First-principles data

Sc3InAlN5 [R3m, No. 160]
functional: PBE
calculated band gap: 0.93 eV